Computed values

Calculations on Sr2CuF7 in C2/c with r2SCAN + SOC yield a valence spin splitting of 0.00 meV, a valence spin splitting coefficient α of 0.00 eV Å, a conduction spin splitting of 0.00 meV and a conduction spin splitting coefficient α of 0.00 eV Å.
With r2SCAN + SOC, we obtain for AgPdRhO$_{4}$ in Imma, No. 74 a valence spin splitting of 0.00 meV, a valence spin splitting coefficient α of 0.00 eV Å, a conduction spin splitting of 0.00 meV and a conduction spin splitting coefficient α of 0.00 eV Å.
With r2SCAN + SOC, we obtain for NaLi$_{2}$AsS$_{4}$ in I-42m, No. 121 a valence spin splitting of 20 meV, a valence spin splitting coefficient α of 0.14 eV Å and a conduction spin splitting of 0.00 meV.
Calculations on RhPoBr in C2/m, No. 12 with r2SCAN + SOC yield a valence spin splitting of 0.00 meV, a valence spin splitting coefficient α of 0.00 eV Å, a conduction spin splitting of 0.00 meV and a conduction spin splitting coefficient α of 0.00 eV Å.
With r2SCAN + SOC, we obtain for C$_{22}$H$_{24}$Cl$_{2}$N$_{2}$O$_{4}$ in P-1, No. 2 a valence spin splitting of 0.00 meV, a valence spin splitting coefficient α of 0.00 eV Å, a conduction spin splitting of 0.00 meV and a conduction spin splitting coefficient α of 0.00 eV Å.
Calculations on BaZrNb$_{2}$O$_{8}$ in P-3m1, No. 164 with r2SCAN + SOC yield a valence spin splitting of 0.00 meV, a valence spin splitting coefficient α of 0.00 eV Å, a conduction spin splitting of 0.00 meV and a conduction spin splitting coefficient α of 0.00 eV Å.
Calculations on K2PdAt4 in P4/mmm with r2SCAN + SOC yield a valence spin splitting of 0.00 meV, a valence spin splitting coefficient α of 0.00 eV Å, a conduction spin splitting of 0.00 meV and a conduction spin splitting coefficient α of 0.00 eV Å.
With r2SCAN + SOC, we obtain for C$_{26}$H$_{34}$N$_{2}$O$_{4}$ in P-1, No. 2 a valence spin splitting of 0.00 meV, a valence spin splitting coefficient α of 0.00 eV Å, a conduction spin splitting of 0.00 meV and a conduction spin splitting coefficient α of 0.00 eV Å.
With r2SCAN + SOC, we obtain for KNaZn2P2 in P-3m1 a valence spin splitting of 0.00 meV, a valence spin splitting coefficient α of 0.00 eV Å, a conduction spin splitting of 0.00 meV and a conduction spin splitting coefficient α of 0.00 eV Å.
With r2SCAN + SOC, we obtain for K$_{2}$CdBr$_{2}$F$_{2}$ in I4/mmm, No. 139 a valence spin splitting of 0.00 meV, a valence spin splitting coefficient α of 0.00 eV Å, a conduction spin splitting of 0.00 meV and a conduction spin splitting coefficient α of 0.00 eV Å.
With r2SCAN + SOC, we obtain for barium chlorapatite (Ba$_{5}$(PO$_{4}$)$_{3}$Cl) a valence spin splitting of 0.00 meV, a valence spin splitting coefficient α of 0.00 eV Å, a conduction spin splitting of 0.00 meV and a conduction spin splitting coefficient α of 0.00 eV Å.
Calculations on Ag$_{2}$S$_{2}$O$_{7}$ in P-1, No. 2 with r2SCAN + SOC yield a valence spin splitting of 0.00 meV, a valence spin splitting coefficient α of 0.00 eV Å, a conduction spin splitting of 0.00 meV and a conduction spin splitting coefficient α of 0.00 eV Å.
With r2SCAN + SOC, we obtain for SrTe$_{2}$F$_{10}$ in C2/c, No. 15 a valence spin splitting of 0.00 meV, a valence spin splitting coefficient α of 0.00 eV Å, a conduction spin splitting of 0.00 meV and a conduction spin splitting coefficient α of 0.00 eV Å.
Calculations on BaAl$_{2}$GeS$_{6}$ in P1, No. 1 with r2SCAN + SOC yield a valence spin splitting of 9 meV and a conduction spin splitting of 3 meV.
Calculations on Li$_{3}$In(PO$_{4}$)$_{2}$ in C2/m, No. 12 with r2SCAN + SOC yield a valence spin splitting of 0.00 meV, a valence spin splitting coefficient α of 0.00 eV Å, a conduction spin splitting of 0.00 meV and a conduction spin splitting coefficient α of 0.00 eV Å.
With r2SCAN + SOC, we obtain for Al2UO6 in C2/m a valence spin splitting of 0.00 meV, a valence spin splitting coefficient α of 0.00 eV Å, a conduction spin splitting of 0.00 meV and a conduction spin splitting coefficient α of 0.00 eV Å.